## corundum (alumina), (0001) in-plane biaxial strain of -2.4%
DFT (PBE) results
harmonic average of the effective mass of holes over crystal directions: 1.232 m0
strain energy: 18.64 meV atom⁻¹
⟨σ∥⟩ (tension positive): -14.34 GPa

## Zn2SSe (R3m)
r2SCAN meta-GGA results
harmonic average of the effective mass of holes over crystal directions: 0.365 m0

## Ga3AlAs4 (Amm2), under 6 GPa
DFT (PBE) results
harmonic average of the effective mass of holes over crystal directions: 0.139 m0

## Ga5AlN6 (R3), -2.4% biaxial strain in (0001), no Poisson relaxation
DFT-LDA results
harmonic average of the effective mass of holes over crystal directions: 0.538 m0

## zabuyelite (Li2CO3) (C2/c)
GLLB-SC results
remark: doubtful
harmonic average of the effective mass of holes over crystal directions: 6.534 m0

## WMoSe4 (P-3m1), at 1.5 GPa
GFN1-xTB (tight binding) results
harmonic average of the effective mass of holes over crystal directions: 0.698 m0

## In2AlN3 (I-4m2)
DFT (PBE) results
harmonic average of the effective mass of holes over crystal directions: 0.165 m0

## lithium metagermanate (Li2GeO3) (Cmc21), (010) in-plane biaxial strain of +1%
DFT (PBE) results
remark: doubtful
harmonic average of the effective mass of holes over crystal directions: 3.066 m0